LiF in Fm-3m / PBE / calculated widest gap near the Fermi level: 9.242 eV / calculated gap between filled and empty levels: 9.242 eV [measured: band gap = 13.6 eV (direct, at zone centre)]
HfAsI in P3m1, neutral As vacancy, under -1% of biaxial strain in the (0001) plane (on the ordered crystal's own axes), 27-atom cell / HSE06 / calculated widest gap near the Fermi level: 0.659 eV / calculated gap between filled and empty levels: 0.229 eV / largest spin moment on one atom: 0.081 μB
Ga2Al2PAs3 in P-4m2, under +0.5% of biaxial strain in the (001) plane (on the ordered crystal's own axes) / rev-vdW-DF2 / calculated widest gap near the Fermi level: 1.169 eV / calculated gap between filled and empty levels: 1.169 eV
GaB$_{5}$As$_{6}$ in Cm, No. 8, neutral Ga$_\text{B}$ defect (site 4 of 5), 36-atom host supercell / PBE0@PBE / calculated widest gap near the Fermi level: 1.712 eV / calculated gap between filled and empty levels: 1.712 eV